{"formula": "Zr2Cu3AgSi4", "sg": "C222", "xc": "optPBE-vdW", "density of states within about 0.4 eV of the Fermi level [states/eV per atom]": 0.296, "energy of mixing from ZrCu2Si2 and ZrAg2Si2 in the I4/mmm structure [meV/atom]": 21.10}
{"formula": "Ir3CuZn4", "sg": "I4/mmm", "xc": "PBEsol", "density of states within about 0.4 eV of the Fermi level [states/eV per atom]": 0.426, "shear modulus (Hill average) [GPa]": 73.66, "Young's modulus (Hill average) [GPa]": 197.7, "elastic constant C11 [GPa]": 349.3, "elastic constant C12 [GPa]": 90.35, "elastic constant C13 [GPa]": 185.5}
{"formula": "Hf₅IrNi₂", "sg": "No. 69", "xc": "LDA", "density of states within about 0.4 eV of the Fermi level [states/eV per atom]": 1.005}
{"formula": "PdAg₅Sn₂", "sg": "No. 156", "xc": "HSE06", "density of states within about 0.4 eV of the Fermi level [states/eV per atom]": 0.289}